At the DFT (r2SCAN) level, SrNi2 (space group C2/m) shows an interband imaginary permittivity ε″ at 3 eV of 9.7 and an interband imaginary permittivity ε″ at 5 eV of 4.7.
According to DFT (r2SCAN), Y2PtCuAl4 (space group Amm2) has an Al 3p PDOS per atom integrated over occupied states of 2.3 and an occupied Al 3p band center relative to the Fermi level of -3.10 eV.